Simulation summary

| crystal | space group | case | functional | result |
|---|---|---|---|---|
| cubic WO₃ | - | (110) plane strained biaxially by +1.5% | SevenNet-0 (machine-learned potential) | strain energy Es 7.820 meV/atom; average of the two in-plane principal stresses (tension taken as positive) 5.694 GPa |
| aluminum lead niobium oxide AlPb₂NbO₆ | I4mm | Amm2 chemical order, 100% hetero-pairs | DFT (PBE) | formation energy -2.13 eV atom⁻¹ |